r2SCAN predicts that BaPdAl₄ in Pmma, No. 51 has a magnetic moment of 0.0 μB/atom.
r2SCAN predicts that PrPt₅ in P6/mmm, No. 191 has a shear modulus of 79 GPa and a Young's modulus of 208 GPa.
r²SCAN+U predicts that NaFeF3 in Cmcm has a shear modulus of 27 GPa and a Young's modulus of 72 GPa.
r²SCANh gives KCu3Te2 in C2/m a formation energy of -0.5 eV/atom.
r²SCAN+U gives Na₂MnCr₂O₆ in C2/m, No. 12 (remark: the magnetic order is undecided) a magnetic moment of 0.3 μB/atom.
r2SCAN gives Ir₂Si₃ in P6₃/mmc, No. 194 a shear modulus of 63 GPa and a Young's modulus of 171 GPa.
r2SCAN gives MnGe₁₅Te₈Se₈ in P1, No. 1 a bulk modulus of 30 GPa.
r2SCAN gives Fe₇Ni₅ in Cmmm, No. 65 a largest atomic moment of 2.96 μB, a magnetisation of 2.01 T, a size of the spin polarisation at Fermi level of 59 % and a lead of parallel spins over the best other order of 59 meV per magnetic atom.